Simulation summary

With TM, we obtain for Mg₂RhIn₃ (Pmma, #51) a DOS within ~0.4 eV of EF of 0.348 states/eV per atom.